First-principles data

With HSE06, we obtain for the (11-20) surface of Co3PdNi2 (P-6m2) (3.8 Å film) a computed band gap of 0.0 eV. Calculations on the (110) facet of Ru4RhPt3 (No. 99) (3.8 Å film) with r2SCAN yield a mean distance to the nearest neighbour of 2.509 Å, a distance between the film's outermost nuclei of 1.998 Å and a shortest distance between two atoms of 2.391 Å. With PET-OMat-S (machine-learned potential), we obtain for Mg3RuRh2Sn3 (No. 189) a bulk modulus of 101 GPa. Calculations on a sheet of Cu2Sb2Se5 (C2/m) (1 layer) with r2SCAN yield a computed band gap of 0.0 eV. With HSE06, we obtain for an Ag_{Cu} center in Hf3Cu2Al7 (No. 12) (1 in 6) a substitution energy of 0.7 eV. With MS-B86bl, we obtain for orthorhombic YFeO3 (remark: doubtful: it includes the strain energy of another functional's geometry) a formation energy of -2.3 eV/atom. With mBEEF, we obtain for HfZr2Cu (No. 123) (remark: doubtful: it includes the strain energy of another functional's geometry) a formation energy of -0.1 eV/atom. Calculations on an In_{Sb} center in Hf3Ti7Ga3Sb3 (No. 189) (1 in 6) with r2SCAN yield a lattice constant a of 7.962 Å, a lattice constant c of 5.363 Å, a mean distance from the doped site to its 11 nearest neighbours of 2.898 Å and a change in volume per atom of 0.211 %. With r2SCAN, we obtain for Mn2Fe5Co (No. 107) a computed band gap of 0.0 eV. With mBEEF, we obtain for a Rh_{Ni}^{0} center (site 2 of 2) in FeRhNi6 (No. 187) (24-atom cell) a density of states within about 0.4 eV of the Fermi level of 0.842 states/eV per atom, a spin polarisation near the Fermi level of -56.36 %, a net spin moment of the cell of 25.87 μB and a largest spin moment on one atom of 3.213 μB. With MACE-MPA-0+D3(BJ) (machine-learned potential), we obtain for HfSnPtSe6 (No. 8) a volume of 24 Å³/atom. With WC, we obtain for the (101) facet of MoRh3Zn2 (No. 123) (8.2 Å film) (remark: doubtful: it includes the strain energy of another functional's geometry) a surface energy of 2.5 J/m2. With PBEsol, we obtain for a V_{Ga}^{0} center in Sc5Ga2Te (No. 69) (32-atom cell) a density of states within about 0.4 eV of the Fermi level of 1.205 states/eV per atom. Calculations on the (110) facet of VPd2Au2 (No. 139) (7.8 Å film) with r²SCAN+SOC yield a work function of 4.9 eV. Calculations on La2YScO6 (No. 187) with B1WC (remark: doubtful: it includes the strain energy of another functional's geometry) yield an energy of mixing from LaScO3 and LaYO3 in the P-6m2 structure of 16.14 meV/atom. With PBEsol, we obtain for an O_{i}^{0} center in W4MoO12 (No. 139) (34-atom cell, from the pure elements) a formation energy of -1.1 eV. With LDA, we obtain for a V_{Te}^{0} center (site 2 of 6) in Mg2Zn5STe6 (No. 160) (42-atom cell) a computed widest gap near the Fermi level of 1.193 eV and a computed gap between filled and empty levels of 1.193 eV. Calculations on the (100) facet of tetragonal Sr2CoWO6 (5.5 Å film) with r2SCAN (remark: not the ground state) yield a surface energy of 0.9 J/m2. In experiments on CaF2 (Fm-3m), the band gap is 12.0 eV (fluorite). Calculations on CaF2 (Fm-3m) with PBEsol yield a computed band gap of 7.2 eV. With r2SCAN, we obtain for a Se_{O} center (4-fold site) in RhPt2ZnO6 (No. 65) (1 in 18) a lattice constant a of 7.332 Å, a lattice constant b of 10.15 Å, a lattice constant c of 3.137 Å, a mean distance from the doped site to its 4 nearest neighbours of 2.336 Å and a change in volume per atom of 5.038 %. Calculations on Hf2ZrAuN (No. 123) with PBEsol yield a bulk modulus of 183 GPa. Calculations on the (001) facet of TiMoSi (No. 62) (12.0 Å film) with PBEsol yield a density of states within about 0.2 eV of the Fermi level of 0.616 states/eV per atom. Calculations on a Nb_{Si} center in sinoite (Si2N2O) (1 in 16) with HISS (remark: doubtful) yield a computed widest gap near the Fermi level of 3.021 eV. Calculations on Ru3Rh3Co (R3m) with PBEsol yield a lowest optical phonon at the zone centre (negative if imaginary) of 70.89 cm⁻¹.